Computed values

| compound | symmetry | system | method | surface energy [J/m2] |
|---|---|---|---|---|
| TaNbP₂ | Imm2 | (100) facet, 5.0 Å thin film | PET-OMat-S+D3(BJ) (machine-learned potential) | 3.3 |